{"compound": "cubic diamond (carbon)", "system": "substitutional Sb, neutral charge state with 1 unpaired electron", "method": "HSE06 (partly with r2SCAN force constants) + T-matrix", "remark": "not checked against measurements; leaves out scattering by the defect's spin or reorientation; rough, as its electronic state depends on the k-points; the force constants are rough", "resonant frequency of phonon–defect scattering [THz]": 5.4}